First-principles data

According to r²SCAN, Au4 Cu5 Zn1 (C2/m) has a mean net atomic charge of Cu from Bader analysis of 0.26 e, a mean net atomic charge of Au from Bader analysis of -0.46 e and a mean net atomic charge of Zn from Bader analysis of 0.54 e. At the r²SCAN level, Y6C2Se3S (C2/m) shows an average volume of yttrium atoms by Bader partitioning of 15.0 Å³, an average volume of carbon atoms by Bader partitioning of 22.0 Å³, an average volume of selenium atoms by Bader partitioning of 30.5 Å³ and an average volume of sulfur atoms by Bader partitioning of 26.4 Å³. According to r²SCAN, Cu4 Ni4 Pd1 (I4/mmm) has an average volume of nickel atoms by Bader partitioning of 11.0 Å³, an average volume of palladium atoms by Bader partitioning of 15.2 Å³ and an average volume of copper atoms by Bader partitioning of 11.0 Å³. At the r2SCAN+rVV10 level, Ac1 At2 H1 (R3m) shows an electric field gradient Vzz at Ac of 13.0 ×10²¹ V/m², an asymmetry parameter of the electric field gradient at Ac of 0.00, an electric field gradient Vzz at H of -0.31 ×10²¹ V/m², an asymmetry parameter of the electric field gradient at H of 0.00, a H quadrupolar coupling magnitude of 0.021 MHz and a highest H NQR frequency of 0.016 MHz.